Calculated properties

Formula & Symmetry & Theory & Bulk modulus B$_{0}$ [GPa] \\
\hline
Sc3AlN2 & P63/mmc & DFT-r2SCAN & 134 \\